Simulation summary

crystal & system & theory & remark & overall barrier to travel 10 Å from the most stable position [eV] \\
\hline
single Mg impurity atom in fluorosilicate glass (FSG) (SiOF) with 7% F & charge +2, mean over cells & PBEsol on r2SCAN geometries & not checked against measurements; the glass is a bond-switching model & 1.13 \\
Cu interstitial in a-Al2SiO5 & charge +1, mean over cells & DD-PBE0 on r2SCAN geometries & not checked against measurements; a learned potential made the glass & 1.37 \\
one additional Na atom in an amorphous SiOₓ network with x = 1.5 & charge +1, mean over cells & DD-PBE0 on r2SCAN geometries & not checked against measurements; the glass is a bond-switching model & 0.41 \\
single Co impurity atom in fluorosilicate glass (FSG) (SiOF) with 7% F & charge +1, mean over cells & r2SCAN+rVV10 on r2SCAN geometries & not checked against measurements; the glass is a bond-switching model & 0.55 \\
K interstitial in a-CaMgSi2O6 & charge +1, mean over cells & r²SCAN & not checked against measurements; a learned potential made the glass & 2.35 \\
Ru dissolved interstitially in low-k organosilicate glass (SiCOH) with two CH3 groups for every three Si & charge 0, mean over cells & r2SCAN+rVV10 on r2SCAN geometries & not checked against measurements; the glass is a bond-switching model; a saddle is unconfirmed; a lower path may be missing; an electronic state is unsure & 3.36 \\
Co interstitial in a-Si2N2O & charge 0, mean over cells & r2SCAN+rVV10 on r2SCAN geometries & not checked against measurements; a learned potential made the glass; charge or spin leaves the guest in some cells; an electronic state is unsure; the guest binds to a flaw of the glass in some cells & 2.45 \\
added sodium atom in amorphous SiO2 with OH/Si = 1/6 & charge +1, mean over cells & HSE06 on r2SCAN geometries & not checked against measurements; the glass is a bond-switching model & 0.54 \\
an extra Ru atom in amorphous SiBCN with 8% H & charge 0, mean over cells & r²SCAN & not checked against measurements; the glass is a bond-switching model; the guest binds to a flaw of the glass in some cells; a saddle is unconfirmed; may be too low, as a lower state was found; an electronic state is unsure & 4.08 \\
Na interstitial in a-WO3 & charge +1, mean over cells & DD-PBE0 on r2SCAN geometries & not checked against measurements; a learned potential made the glass & 0.69 \\
an extra Na atom in amorphous MgSiO3 & charge +1, mean over cells & r2SCAN+rVV10 on r2SCAN geometries & not checked against measurements; a learned potential made the glass & 2.25 \\
interstitial Ga in a-Si:H with 10 at.% H & charge +1, mean over cells & PBEsol on r2SCAN geometries & not checked against measurements; a learned potential made the glass; a saddle is unconfirmed; may be too low, as a lower state was found & 1.82 \\
an extra Li atom in borosilicate glass with four B to 15 Si & charge 0, mean over cells & HSE06 on r2SCAN geometries & not checked against measurements; the glass is a bond-switching model; charge or spin leaves the guest in some cells; a lower path may be missing; an electronic state is unsure & 1.22 \\
isolated Ru atom dissolved in borosilicate glass (B/Si = 4/15) & charge +1, mean over cells & HSE06 on r2SCAN geometries & not checked against measurements; the glass is a bond-switching model & 0.34 \\
an extra Li atom in phosphosilicate glass with one P to eight Si & charge +1, mean over cells & r2SCAN+rVV10 on r2SCAN geometries & not checked against measurements; the glass is a bond-switching model & 0.84 \\
isolated Cu atom dissolved in borosilicate glass (B/Si = 4/15) & charge 0, mean over cells & r2SCAN+rVV10 on r2SCAN geometries & not checked against measurements; the glass is a bond-switching model & 0.44 \\